Compound; Space group; Method; Calculated smallest direct gap [eV]
KMo2Br7; Cmcm; r²SCAN+rVV10; 1.79
ZnCoAl4O8; F-43m; r²SCAN+U; 4.23
Lu2HgS2F4; P-3m1; hybrid DFT (HSE06); 3.13
3R-molybdenum sulfoselenide; -; hybrid DFT (HSE06); 2.03